[DFT (r2SCAN)] NbCrCa2O6 [P21/c]: ρ_calc = 4.66 g cm⁻³, decomposition energy (negative if stable) = -27 meV per atom, cohesive energy (E_coh) = 6.19 eV per atom
[r2SCAN+U] CaV2P2O8 [C2/c]: max. atomic moment = 2.25 μ_B, μ_0M_s = 0.00 T, energy advantage of parallel spin alignment over the best alternative arrangement = -29 meV per magnetic atom
[r2SCAN+rVV10] Ni(NH3)2C2O4 [C2/c]: max. atomic moment = 1.65 μ_B, μ_0M_s = 0.00 T, energy advantage of parallel spin alignment over the best alternative arrangement = -15 meV per magnetic atom
[hybrid DFT (HSE06)] SnTiCa2Si2O10 [P-1]: computed Eg^dir = 5.09 eV
[r2SCAN+D4] rock-salt yttrium bismuthide [Fm-3m]: bulk modulus B = 60 GPa
[DFT (r2SCAN)] InRu3V2 [P-3m1]: max. atomic moment = 0.62 μ_B, μ_0M_s = 0.13 T, absolute value of the spin polarization at EF = 95 %, energy advantage of parallel spin alignment over the best alternative arrangement = 7 meV per magnetic atom
[hybrid DFT (HSE06)] antifluorite Li2S [Fm-3m]: computed Eg^dir = 5.35 eV
[PBEsol+DMFT at 600 K with a fixed double counting] Ca4Ti4O11 [P1], double counting: fixed, bands: pbesol, kelvin: 600: magnetic-ion contribution to the states at the poorer edge of the DMFT gap (0 if there is no gap or a wide band sets it) = 0.00 %
[r2SCAN+rVV10] β-potassium silanide: magnetic moment = 0.0 μB/atom
[DFT (r2SCAN)] RuHfSr2O6 [I4/m]: magnetic moment = 0.2 μB/atom
[the RPA on formation and cohesion (on r2SCAN's orbitals)] Ca2As [I4/mmm]: atomisation energy per atom within the random phase approximation (RPA) = 3.02 eV per atom
[rev-vdW-DF2] Bi4SiTe7 [P-3m1]: magnetic moment = 0.0 μB/atom
[HSE06+D3] pyrophosphoryl fluoride [Pcca]: computed band gap = 7.8 eV
[r2SCAN+rVV10] GaCoFe3 [R-3m]: V/N = 12 Å³ per atom
[hybrid DFT (HSE06)] 2H-cuprous chromite: computed band gap = 3.4 eV; vs lab value: CuCrO2 (R-3m): band gap 3.2 eV
[derived from the RPA on the volume (on r2SCAN's orbitals)] TiCeGe [I4/mmm]: density (RPA) = 6.39 g cm⁻³